Task: estimate the PBEsol result for a neutral Nb vacancy (next to 4 C and 2 N) in CN<sub>3</sub>Nb<sub>2</sub>Ti<sub>2</sub> (P4mm) (supercell of 32 atoms).
Answer: density of states within about 0.4 eV of the Fermi level 0.407 states/eV per atom

Q: What does HISS give for substitutional Ta on the Y site in Ge<sub>3</sub>InPd<sub>4</sub>Y<sub>2</sub> (C222) (site fraction 1/6)?
A: The density of states within about 0.4 eV of the Fermi level is 0.397 states/eV per atom.

Task: estimate the LDA result for W2V2S5Te3 (Pm).
Answer: density of states within about 0.4 eV of the Fermi level 0.569 states/eV per atom

Task: estimate the rSCAN result for Ge substituting for C (site 1 of 2) in ZrTa4C3 (P63/mmc) (16.7% Ge).
Answer: density of states within about 0.4 eV of the Fermi level 0.562 states/eV per atom

Q: What does HSE06 give for Al<sub>2</sub>RhZr<sub>6</sub> (P-62m)?
A: The density of states within about 0.4 eV of the Fermi level is 0.794 states/eV per atom.

Task: estimate the r2SCAN result for a substitutional Ga impurity in hexagonal close-packed Al (site fraction 1/48).
Answer: density of states within about 0.4 eV of the Fermi level 0.403 states/eV per atom

Task: estimate the HSE06 result for substitutional Mo on the Au site in A15 AuTi<sub>3</sub> (12.5% Mo doping).
Answer: density of states within about 0.4 eV of the Fermi level 0.789 states/eV per atom

Task: estimate the PBEsol result for substitutional Al on the Co site in Co<sub>2</sub>ZnZr (Fm-3m) (site fraction 1/16).
Answer: density of states within about 0.4 eV of the Fermi level 0.609 states/eV per atom

Q: What does r2SCAN+rVV10 give for Fe substituting for Pt (site 5 of 5) in Pt5Se9Te (P1) (1 in 10)?
A: The density of states within about 0.4 eV of the Fermi level is 0.217 states/eV per atom, the spin polarisation near the Fermi level is -17.42 %, the net spin moment of the cell is 1.145 μB and the largest spin moment on one atom is 1.463 μB.

Task: estimate the r2SCAN+SOC result for a neutral In-on-Ag antisite in SrAgIn2 (Cmcm) (32-atom cell).
Answer: density of states within about 0.4 eV of the Fermi level 0.344 states/eV per atom

Task: estimate the r2SCAN+D3(BJ)-ATM+SOC result for Ca<sub>2</sub>GaP<sub>3</sub>Pt<sub>7</sub> (I-4m2).
Answer: density of states within about 0.4 eV of the Fermi level 0.317 states/eV per atom

Q: What does PBEsol give for a neutral Sr vacancy (site 3 of 3) in Sr5Ca2 (C2/m) (28-atom cell)?
A: The density of states within about 0.4 eV of the Fermi level is 1.344 states/eV per atom.

Q: What does PBEsol give for a neutral Au self-interstitial in AuBa<sub>2</sub>Ga<sub>4</sub>Pt<sub>3</sub> (P-4m2) (supercell of 30 atoms)?
A: The density of states within about 0.4 eV of the Fermi level is 0.487 states/eV per atom.

Q: What does r2SCAN give for Hg<sub>3</sub>Mg<sub>2</sub>S<sub>4</sub>Se (Imm2)?
A: The density of states within about 0.4 eV of the Fermi level is 0.228 states/eV per atom.

Q: What does PBEsol give for substitutional Fe on the Ir site in Ir<sub>2</sub>Rh<sub>7</sub> (P-31m) (site fraction 1/6)?
A: The density of states within about 0.4 eV of the Fermi level is 1.233 states/eV per atom, the spin polarisation near the Fermi level is 4.74 %, the net spin moment of the cell is 1.83 μB and the largest spin moment on one atom is 2.494 μB.

Task: estimate the v2-sregTM result for substitutional Ga on the Co site (next to 4 Co, 4 Pd and 4 Pt) in Co<sub>4</sub>PdPt<sub>3</sub> (P4/mmm) (25% Ga doping).
Answer: density of states within about 0.4 eV of the Fermi level 0.793 states/eV per atom, spin polarisation near the Fermi level -57.23 %, net spin moment of the cell 6.85 μB and largest spin moment on one atom 1.992 μB

Q: What does r2SCAN+D3(BJ)+SOC give for substitutional Ga on the In site in Ag<sub>3</sub>InMg<sub>2</sub> (Cmmm) (25% Ga doping)?
A: The density of states within about 0.4 eV of the Fermi level is 0.244 states/eV per atom.

Task: estimate the AM05 result for NbSbTi<sub>2</sub> (P4/mmm).
Answer: density of states within about 0.4 eV of the Fermi level 0.817 states/eV per atom

Q: What does r2SCAN+SOC give for W substituting for Mo in UMoC2 (Pnma) (25% W)?
A: The density of states within about 0.4 eV of the Fermi level is 0.933 states/eV per atom.

Q: What does BEEF-vdW give for rutile-type IrO<sub>2</sub>?
A: The density of states within about 0.4 eV of the Fermi level is 0.518 states/eV per atom.

Q: What does SOGGA11 give for a neutral Sn-on-Zr antisite defect (8-fold site) in CSn<sub>3</sub>Zr<sub>5</sub> (P6<sub>3</sub>/mcm) (supercell of 36 atoms) (remark: doubtful: the average over energy may be far from the value at the Fermi level itself, and can even change the other way)?
A: The density of states within about 0.4 eV of the Fermi level is 0.509 states/eV per atom.

Q: What does r2SCAN+SOC give for Al<sub>6</sub>AuSr (P4/mmm)?
A: The density of states within about 0.4 eV of the Fermi level is 0.219 states/eV per atom.

Q: What does PBEsol give for a neutral Bi-on-Te antisite (site 4 of 5) in La4BiTe7 (P-4m2) (24-atom cell) (remark: doubtful)?
A: The density of states within about 0.4 eV of the Fermi level is 0.291 states/eV per atom.

Q: What does r2SCAN give for substitutional Ge on the Al site (12-fold site) in Al<sub>5</sub>PtTi (P4/mmm) (site fraction 1/20)?
A: The density of states within about 0.4 eV of the Fermi level is 0.455 states/eV per atom.

Task: estimate the rev-vdW-DF2 result for Y7Pd2Se2 (Imm2).
Answer: density of states within about 0.4 eV of the Fermi level 0.915 states/eV per atom

Q: What does HSE06 give for substitutional As on the N site in delta-NW (site fraction 1/18) (remark: doubtful: the cells may differ in a second way, such as a distortion that only some of them made, so their differences needn't come from the stated change)?
A: The density of states within about 0.4 eV of the Fermi level is 0.342 states/eV per atom.

Q: What does r2SCAN give for substitutional Al on the Ge site (4-fold site) in Au<sub>2</sub>Ge<sub>2</sub>Sr (Cmme) (site fraction 1/12)?
A: The density of states within about 0.4 eV of the Fermi level is 0.377 states/eV per atom.

Q: What does r2SCAN+D4 give for CaCuO<sub>2</sub> (Cmmm)?
A: The density of states within about 0.4 eV of the Fermi level is 0.271 states/eV per atom.

Task: estimate the PBEsol result for As<sub>3</sub>La<sub>2</sub>Pd<sub>4</sub>Te (P-4m2).
Answer: density of states within about 0.4 eV of the Fermi level 0.464 states/eV per atom

Task: estimate the BEEF-vdW result for monoclinic C<sub>5</sub>Nb<sub>6</sub>.
Answer: density of states within about 0.4 eV of the Fermi level 0.358 states/eV per atom

Task: estimate the OFR2 result for a neutral Mg vacancy (site 1 of 2) in AgMg<sub>3</sub>Pd<sub>12</sub> (P4/mmm) (supercell of 32 atoms).
Answer: density of states within about 0.4 eV of the Fermi level 0.915 states/eV per atom

Q: What does vdW-DF2 give for substitutional In on the Bi site in BiGaNi<sub>5</sub> (P4/mmm) (site fraction 1/4)?
A: The density of states within about 0.4 eV of the Fermi level is 0.815 states/eV per atom.